Within PET-MAD-S 1.6 (machine-learned potential), TaWN2 (Pmm2) (Pmm2 configuration, 50% heteroatomic pairs) is found to have an E_rel (reference: Pmm2 ordering, 33% unlike pairs) of 2.708 meV/atom.